Computed values

| crystal | symmetry | case | functional | remark | result |
|---|---|---|---|---|---|
| orthorhombic palladium silicide | Pnnm | at 5 GPa | r²SCAN+rVV10 | - | density of electronic states g(E) within roughly 0.4 eV on either side of the Fermi level 0.405 states/eV per atom |
| trigonal ordered CdS0.5Te0.5 | P3m1 | - | GGA-PBEsol | without LO-TO splitting | top zone-centre optical mode 258 cm^-1 |
| orthorhombic TiCoPtCu | Pmmm | - | MACE-MPA-0 (machine-learned potential) | - | V/N 13.3 Å³ per atom |
| rhombohedral Pb2SnCd2Te5 | R3m | - | PW91 | - | heat of formation -0.34 eV per atom |